Computed values

the aqueous equilibrium [Ni(C3H3O4)(H2O)4]⁺ ⇌ [Ni(C3H2O4)(H2O)4] + H⁺, ligand, in any protonation state: malonate
functional: ωB97M-V/SMD//B3LYP-D4 with no outer waters and a literature proton hydration energy
remark: this method missed its lab check; the method's mean absolute error on like measurements is 4.1 log units
−log₁₀ Ka (T = 25 °C): -0.3
standard Gibbs free energy change for the reaction at 25 °C: -1.6 kJ/mol

gas-phase dissociative ionization e⁻ + W(vinyl)F5 → WF5⁺ + C2H3 + 2 e⁻
functional: ωB97M-V//ωB97X-D3(BJ)
remark: not checked against measurements
thermochemical threshold at 0 K: 11.47 eV

dimerized 2×1 (100) surface of Si0.5Ge0.5 with one hydrogen atom chemisorbed on each dimer atom, band of the Ge-H stretch of GeH bonded to Ge and two Si (one mode per cell) at the reacting site before the step Si-H* + Hf(NMe2)4 → Si-Hf(NMe2)3* + HNMe2, 1.2 nm² cell
functional: rev-vdW-DF2
remark: one random arrangement of the alloy
harmonic frequency: 1976 cm^-1

gas-phase dissociative ionization e⁻ + WOCl4(NHMe2) → WOCl3(NHMe2) + Cl⁺ + 2 e⁻
functional: ωB97M-V//ωB97X-D3(BJ)
remark: not checked against measurements
thermochemical threshold at 0 K: 15.17 eV